Zn9Mn3(PO4)8 (111) (P-1) by r²SCAN+U => surface energy γ 0.9 J m-2
Hf3PdC (Cmcm) by hybrid DFT (HSE06) => calculated bandgap 0.0 eV
O3-NaTiO2 by r²SCAN+U => maximum atomic magnetic moment μ_max 0.69 Bohr magnetons, net magnetization 0.00 T, magnetic energy difference ΔE = E_other − EFM (lowest-energy other order) -18 meV per magnetic atom
Ca2Pt3O8 (R-3m) by DFT (r2SCAN) => ρ 7.67 g/cm^3, decomposition energy (negative if stable) -20 meV atom⁻¹, atomization energy per atom 4.90 eV atom⁻¹
ordered Mg0.5Zn0.5S (Pna21) by hybrid DFT (HSE06) => atomic volume 21 Å^3/atom
MgNb2O6 (P42/mnm) by DFT (r2SCAN) => magnetization M 0.0 Bohr magnetons per atom
TiZnGa2 (P4/mmm) by DFT (r2SCAN) => a* − b* -2.1
Mo5Cr11 (100) (Pm), non-spin-polarized by DFT (LDA) => surface energy γ 3.7 J m-2